Q: What does optB86b-vdW give for an aluminum atom occupying a silicon lattice site (Al_Si) (site 1 of 4) in Si4CGe3 (R3m) (25% Al substitution)?
A: The electronic DOS in a window of about ±0.4 eV centered on the Fermi energy is 0.196 states/eV per atom.